compound, symmetry, system, functional, remark, γ_surf [J/m²]
SrMgPt2Sn(100) surface, I-4m2, 4.3 Å thick film, DFT-r2SCAN, -, 1.01
Mg6Rh2Pd(10-10) surface, P-3m1, 7.8 Å thick film, r²SCAN+rVV10, doubtful: it includes the strain energy of another functional's geometry, 1.57
Pd4As(101) surface, P-42_1c, 7.6 Å thick film, WC, doubtful: it includes the strain energy of another functional's geometry, 1.59
Pt2Ag(001) surface, P2_1/m, 8.3 Å thick film, HISS+SOC, doubtful: it includes the strain energy of another functional's geometry, 1.44
FeCu8, I4/mmm, "(001) surface, 3.5 Å film", EAM (force field), not the ground state, 1.60
Ta3WMo2(100) surface, Cmmm, 4.6 Å thick film, EAM (force field), -, 2.17
Zn3Al(110) surface, P4/mmm, 9.8 Å thick film, DFT (LDA), doubtful: it includes the strain energy of another functional's geometry, 1.21
YCu4P2(001) surface, P4_2/mnm, 5.6 Å thick film, optB86b-vdW, doubtful: it includes the strain energy of another functional's geometry, 1.51